Computed values

monoclinic O$_{2}$S$_{2}$SnSr$_{2}$ in C2/m, monoclinic / HSE / cell volume per atom: 19.9 Å³/atom
tetragonal Al$_{2}$NbPd$_{9}$ in P4/mmm, tetragonal, neutral aluminum vacancy defect, supercell size: 48 atoms / r²SCAN / electronic density of states near the Fermi level (within about 0.4 eV): 0.541 states/eV per atom
tetragonal BNbV in I4/mmm, tetragonal, (100) surface plane, 6.6-Å-thick slab / optB88-vdW / electronic density of states near the Fermi level (within about 0.2 eV): 0.862 states/eV per atom
KRbReBr6 in F-43m / GGA-PBEsol (remark: not the ground state; doubtful: the cell and its end members may not have kept one structure) / alloy formation enthalpy from the Fm$\bar{3}$m parent compounds Rb$_{2}$ReBr$_{6}$ and K$_{2}$ReBr$_{6}$: 0.381 meV atom⁻¹
rhombohedral ordered Cd$_{0.25}$Zn$_{0.75}$Se$_{0.5}$Te$_{0.5}$ in R3m, rhombohedral / HISS / calculated band-gap energy: 1.81 eV
monoclinic BaPd$_{2}$SbSn in P2$_{1}$/m, monoclinic, (010) surface plane, 9.3-Å-thick slab / PBEsol+DMFT / largest long-lived d-shell local moment in the paramagnetic state: 0.019 Bohr magnetons / largest instantaneous d-shell magnetic moment: 0.667 Bohr magnetons / quasiparticle mass enhancement factor m*/m$_{b}$: 1.010
orthorhombic PdPt$_{5}$Zn$_{2}$ in Pbam, orthorhombic, mercury-for-zinc substitution, 1/8 substitution / r2SCAN-L / electronic density of states near the Fermi level (within about 0.4 eV): 0.816 states/eV per atom
tantalum(IV) selenide, antimony-for-tantalum substitution in a sheet, 1/12 substitution / r²SCAN / substitution energy: 2.77 eV
ZnInGaSe2Te2 in C2 / r²SCAN / harmonic average of the effective mass of holes over crystal directions: 0.279 m0
monoclinic CaF$_{8}$Zn$_{3}$ in Cm, monoclinic, neutral fluorine self-interstitial, supercell size: 36 atoms / r²SCAN / maximum local spin moment: 0.085 Bohr magnetons
triclinic HfPt$_{2}$S$_{8}$Sn in P1, triclinic, neutral sulfur self-interstitial, 24-site supercell, all Δμ = 0 relative to the elemental phases / r2SCAN+rVV10 (remark: doubtful: it includes the strain energy of another functional's geometry) / E$_{form}$: 1.21 eV
Ru2IrCuAl2 in P4/mmm, In substituting for Ru, 1 in 8 / r2SCAN-L / electronic density of states near the Fermi level (within about 0.4 eV): 0.776 states/eV per atom